{"compound": "C28H26Ge2", "space_group": "P-1", "method": "HSE06+D3", "density [g/cm³]": 1.397, "mean distance to the nearest neighbour [Å]": 1.180, "lattice constant a [Å]": 5.995, "lattice constant b [Å]": 6.801, "lattice constant c [Å]": 16.55, "mean distance from the Ge site to its 4 nearest neighbours [Å]": 1.933}
{"compound": "PuCs2O2Br4", "space_group": "C2/m", "method": "PBEsol", "density [g/cm³]": 4.989, "mean distance to the nearest neighbour [Å]": 2.584, "lattice constant a [Å]": 12.19, "lattice constant b [Å]": 7.896, "lattice constant c [Å]": 6.080, "β of the conventional cell [°]": 101.5}
{"compound": "BiAg6Au2", "space_group": "Immm", "system": "under 1.5 GPa", "method": "r2SCAN", "density [g/cm³]": 12.45, "mean distance to the nearest neighbour [Å]": 2.845, "shortest distance from Bi to its first shell of neighbours [Å]": 3.019, "change in volume [%]": -1.484}
{"compound": "Hg6Ca2S5Se3", "space_group": "P3m1", "method": "r2SCAN", "density [g/cm³]": 6.082, "mean distance to the nearest neighbour [Å]": 2.626, "lattice constant a [Å]": 4.334, "lattice constant c [Å]": 28.21, "mean distance from the Ca site to its 4 nearest neighbours [Å]": 2.718}
{"compound": "CoRh", "space_group": "Pm-3m", "method": "PBEsol", "density [g/cm³]": 10.77, "mean distance to the nearest neighbour [Å]": 2.531, "lattice constant a [Å]": 2.922, "shortest distance from Rh to another atom [Å]": 2.531}
{"compound": "PbZn2S3", "space_group": "P-3m1", "method": "r2SCAN", "density [g/cm³]": 6.238, "mean distance to the nearest neighbour [Å]": 2.618, "lattice constant a [Å]": 3.750, "lattice constant c [Å]": 9.489, "mean distance from the Zn site to its 6 nearest neighbours [Å]": 2.571}
{"compound": "Hf2Ta5", "space_group": "I4/mmm", "method": "r2SCAN", "density [g/cm³]": 15.53, "mean distance to the nearest neighbour [Å]": 2.876, "lattice constant a [Å]": 3.338, "lattice constant c [Å]": 24.21, "mean distance from the Hf site to its 14 nearest neighbours [Å]": 3.224}
{"compound": "anatase-type tin dioxide", "space_group": "I41/amd", "measured": "SnO2 (cassiterite, P42/mnm): density 6.9 g/cm³ (specific gravity)", "method": "r2SCAN", "density [g/cm³]": 6.102, "mean distance to the nearest neighbour [Å]": 2.058, "lattice constant a [Å]": 4.005, "lattice constant c [Å]": 10.23, "shortest distance from Sn to another atom [Å]": 2.058}
{"compound": "Zn2Cd2STe3", "space_group": "R3m", "method": "HSE06", "density [g/cm³]": 5.382, "mean distance to the nearest neighbour [Å]": 2.628, "lattice constant a [Å]": 4.363, "lattice constant c [Å]": 43.26, "mean distance from the Cd site to its 4 nearest neighbours [Å]": 2.749}
{"compound": "Pt5Au", "space_group": "Cmmm", "method": "r2SCAN", "density [g/cm³]": 20.70, "mean distance to the nearest neighbour [Å]": 2.784, "lattice constant a [Å]": 3.996, "lattice constant b [Å]": 11.93, "lattice constant c [Å]": 3.945, "mean distance from the Au site to its 12 nearest neighbours [Å]": 2.816}
{"compound": "PtPd2Ni6", "space_group": "C2/m", "method": "PBEsol", "density [g/cm³]": 11.73, "mean distance to the nearest neighbour [Å]": 2.524, "lattice constant a [Å]": 8.132, "lattice constant b [Å]": 3.627, "lattice constant c [Å]": 7.711, "β of the conventional cell [°]": 108.8}
{"compound": "HgNaS", "space_group": "C2/m", "method": "PBEsol", "density [g/cm³]": 5.594, "mean distance to the nearest neighbour [Å]": 2.507, "lattice constant a [Å]": 6.938, "lattice constant b [Å]": 5.164, "lattice constant c [Å]": 8.489, "β of the conventional cell [°]": 93.40}
{"compound": "Ir7V", "space_group": "P-6m2", "method": "r2SCAN", "density [g/cm³]": 20.66, "mean distance to the nearest neighbour [Å]": 2.685, "lattice constant a [Å]": 5.456, "lattice constant c [Å]": 4.354, "mean distance from the Ir site to its 12 nearest neighbours [Å]": 2.707}
{"compound": "Ni2Sn3", "space_group": "P-3m1", "method": "r2SCAN", "density [g/cm³]": 8.315, "mean distance to the nearest neighbour [Å]": 2.639, "lattice constant a [Å]": 4.268, "lattice constant c [Å]": 5.993, "mean distance from the Sn site to its first shell of neighbours [Å]": 2.926}
{"compound": "NiCoHf2Si2Ge2", "space_group": "P1", "system": "P1 ordering, 38% unlike pairs", "method": "r2SCAN", "density [g/cm³]": 9.672, "mean distance to the nearest neighbour [Å]": 2.441, "lattice constant a [Å]": 6.283, "lattice constant b [Å]": 6.552, "lattice constant c [Å]": 6.566}
{"compound": "NiNO2F6", "space_group": "Cmmm", "method": "r2SCAN+D3(BJ)", "density [g/cm³]": 3.225, "mean distance to the nearest neighbour [Å]": 1.572, "lattice constant a [Å]": 6.279, "lattice constant b [Å]": 6.598, "lattice constant c [Å]": 5.436, "mean distance from the Ni site to its 6 nearest neighbours [Å]": 1.763}